Calculated properties

HgAg₂GeSOTe₂ (space group P1), (001) plane strained biaxially by +1%
functional: GGA-PBEsol
E(ε) − E(0): 0.534 meV per atom
average in-plane normal stress (+ tensile, − compressive): 0.397 GPa

SnGe₂SSe₅ (space group Cm), (001) plane strained biaxially by +1.6%
functional: r2SCAN+D3(BJ)
E(ε) − E(0): 5.618 meV per atom
average in-plane normal stress (+ tensile, − compressive): 2.367 GPa

Ag₄Sr (space group I4/mmm), (100) plane strained biaxially by +1.6%
functional: PET-MAD-S 1.6 (machine-learned potential)
E(ε) − E(0): 1.744 meV per atom
average in-plane normal stress (+ tensile, − compressive): 0.729 GPa

C₇H₅NO₅ (space group P-1), (100) plane strained biaxially by -0.8%
functional: PET-OMat-S+D3(BJ) (machine-learned potential)
E(ε) − E(0): 0.166 meV per atom
average in-plane normal stress (+ tensile, − compressive): -0.272 GPa

NiSi (space group Pmmn), shear strain of +3.6% between the [010] and [100] directions
functional: PET-MAD-S 1.6 (machine-learned potential)
E(ε) − E(0): 4.624 meV per atom
τ_shear: 3.652 GPa

In₃Ru (space group P4₂/mnm), +1% uniaxial deformation along [100], cell otherwise fixed
functional: PET-MAD-S 1.6 (machine-learned potential)
E(ε) − E(0): 1.166 meV per atom
σ_uniaxial (tensile > 0): 1.628 GPa

Ag2Te2O7 (space group Imma), +0.75% biaxial strain in the (001) plane
functional: MACE-MPA-0 (machine-learned potential)
E(ε) − E(0): 0.866 meV per atom
average in-plane normal stress (+ tensile, − compressive): 1.371 GPa

ordered Ga₀.₂Al₀.₈N (space group I-4), +3% uniaxial deformation along [110], cell otherwise fixed
functional: GGA-PBEsol
E(ε) − E(0): 10.08 meV per atom
σ_uniaxial (tensile > 0): 10.07 GPa

Co₄P₄Se₃S (space group R3), (11-20) plane strained biaxially by +2%
functional: PET-OMAD-S (machine-learned potential)
E(ε) − E(0): 10.75 meV per atom
average in-plane normal stress (+ tensile, − compressive): 6.109 GPa

NiSiP2 (space group P-4m2), -1% biaxial strain in the (001) plane
functional: MACE-MPA-0 (machine-learned potential)
E(ε) − E(0): 0.546 meV per atom
average in-plane normal stress (+ tensile, − compressive): -0.499 GPa

Ru₂CeAs₂ (space group I4/mmm), (001) plane strained biaxially by -1%
functional: PET-OMat-S (machine-learned potential)
E(ε) − E(0): 2.412 meV per atom
average in-plane normal stress (+ tensile, − compressive): -2.101 GPa

tetragonal CaTiO3 (space group I4/mcm), +1.5% uniaxial strain along [110]
functional: MACE-MPA-0 (machine-learned potential)
E(ε) − E(0): 1.976 meV per atom
σ_uniaxial (tensile > 0): 3.619 GPa

MnLaSbO₆ (space group P312), (0001) plane strained biaxially by +1%
functional: PET-OMat-S (machine-learned potential)
E(ε) − E(0): 2.196 meV per atom
average in-plane normal stress (+ tensile, − compressive): 2.559 GPa

Ti4RuAu (space group P4/mmm), +3.6% uniaxial strain along [001]
functional: SCAN
remark: doubtful
E(ε) − E(0): 8.371 meV per atom

Cu3Au-type Cu₃Pd, +1.5% strain applied along the [110] axis
functional: EAM (force field)
E(ε) − E(0): 0.614 meV per atom
σ_uniaxial (tensile > 0): 0.958 GPa

Si₆CSn₄Ge (space group P1), (010) plane strained biaxially by -1%
functional: PET-MAD-S 1.6 (machine-learned potential)
E(ε) − E(0): 2.267 meV per atom
average in-plane normal stress (+ tensile, − compressive): -1.601 GPa